DFT results

| Crystal | System | Theory | Remark | Atoms-in-molecules (AIM) charge of the reacting H atom at the transition state [e] | Atoms-in-molecules (AIM) charge of the reacting Hf atom at the transition state [e] |
|---|---|---|---|---|---|
| amorphous Si3N4 with 4.3 NH2 and 4.3 NH per nm² | reaction [C4H10N]H* + HfCp(NMe2)3 → [C4H10N]Hf(C5H5)(NMe2)2* + HNMe2 (HfCp(NMe2)3 = (cyclopentadienyl)tris(dimethylamido)hafnium) at a full inhibitor layer of butylamine (bound by BuNH2 → C4H11N*; 1.7 per nm²), less one molecule per cell,, 1.16 nm² cell | r2SCAN+rVV10 | one patch of a glass that a learned potential made; the slab has a lower form | 0.49 | 2.33 |